Simulation summary

* GaV3O8 in Cm: r²SCAN+U atomic volume 11 Å³ per atom